At the r2SCAN with HSE06 band edges level, C49-TiSi2 on InAlAs2(110) (remark: this method failed a lab check: a barrier's change between two contacts on one III–V crystal; this method failed a lab check: a barrier's change between two nitrides or other such compounds on Si or Ge) shows an n-SBH of 0.68 eV and a p-SBH of 0.68 eV. According to r2SCAN with HSE06 band edges, Nb6C5 in contact with AlGaSb2 (001) (remark: this method failed its lab check) has an n-SBH of 0.48 eV and a p-SBH of 0.37 eV. At the r2SCAN+rVV10 with HSE06 band edges level, BP (110) (F-43m) on a GdScO3 (100) (Pnma) substrate (remark: 4f levels left out) shows a VBO (film − the substrate) of 3.09 eV and a CBO (film − the substrate) of -1.24 eV. At the r2SCAN with HSE06 band edges level, ZrRu2 in contact with 6H-SiC (0001) (remark: this method failed its lab check) shows an n-SBH of 0.80 eV and a p-SBH of 2.11 eV. At the r2SCAN+rVV10 level, TiN (100)/monolayer ZrNCl shows an unrelaxed work of adhesion of 0.799 J/m^2, an interfacial spacing of 2.769 Å, a work function Φ of the contact of 2.895 eV and a vacuum level (VL) shift due to the added sheet of 1.720 eV. According to r2SCAN+rVV10, R3m ZrCl2(0001) on P42/mnm GeO2(100) has a separation work of 0.29 J/m^2, a minimum interfacial distance of 3.10 Å and an interface dipole (ID) of -1.33 eV. At the r2SCAN+rVV10 level, the Re (0001)–CaZrO3 (001) interface shows an interfacial separation of 1.55 Å. According to r2SCAN+rVV10, Na(110) on TiSi-ended Ti5Si3(10−11) (Mn5Si3 structure) has an ideal work of separation (W_sep) of 1.23 J/m^2, an effective work of adhesion min(W_sep, 2γ_metal) of 0.53 J/m^2, an equilibrium wetting angle θ_eq of 0 degrees and an interfacial separation of 1.79 Å. At the r2SCAN+rVV10 with HSE06 band edges level, a Pt2Si (100) (I4/mmm)/RuGa2 (111) (Fddd) stack (remark: this method failed a lab check: a barrier's change between two metals on one substrate) shows an n-SBH of 0.96 eV and a p-SBH of -0.37 eV. According to r2SCAN+rVV10, the Sr (001)–NbC (110) interface has an ideal work of separation (W_sep) of 2.38 J/m^2, an effective work of adhesion min(W_sep, 2γ_metal) of 0.84 J/m^2, an equilibrium wetting angle θ_eq of 0 degrees and an interfacial separation of 2.01 Å. According to r2SCAN+rVV10, SrBi2Ta2O9 (100) (Cmc21) on top of Bi2GeO5 (100) (Cmc21) has a separation work of 2.48 J/m^2, a minimum interfacial distance of 2.31 Å and an interface dipole (ID) of 0.27 eV. At the r2SCAN with HSE06 band edges level, the interface between largely disordered Sc3V and amorphous HfSiO4, interfacial oxygen 2 nm⁻² (remark: a learned potential made the glass; doubtful) shows a p-SBH of 4.904 eV.